DFT results

Compound & Space group & Case & Functional & Result \\
\hline
Mg₂Sc₂Zr₆C₃N₇ & Cmmm & dilute Cu dopant & r2SCAN & E_sol(Cu) 3.21 eV; Cu dissolution enthalpy under solute-saturated conditions 3.35 eV; misfit volume of Cu 10.7 Å³; ΔH_sol(saturation) − ΔH_sol(elemental reference) 0.14 eV \\
ScPt₇ & Fm3̄m & - & r2SCAN & bulk modulus 242 GPa \\